DFT results

| formula | case | functional | remark | result |
|---|---|---|---|---|
| gas-phase reaction Sb(OEt)3 → SbH(OEt)2 + MeCHO | - | transition-state theory on r²SCAN-D4//PBE0-D3(BJ) | not checked against measurements | log10 of the high-pressure-limit rate constant in s⁻¹ at 200 °C -5.3; log10 of the high-pressure-limit rate constant in s⁻¹ at 300 °C -2.1; log10 of the high-pressure-limit rate constant in s⁻¹ at 400 °C 0.2 |
| In-Ga-Zn oxide (amorphous, 5:1:6 metal atomic ratio) | Zn atom (bonded to 4 O at 1.90 to 2.01 Å) (the lower in coupling of 2 such), pristine structure from quench run 4 | HSE06 on r²SCAN geometries | such values missed their lab check; a learned potential made the glass; the sign means little, as η is near 1 | C_Q (e²qQ/h) of ⁶⁷Zn -21.9 MHz |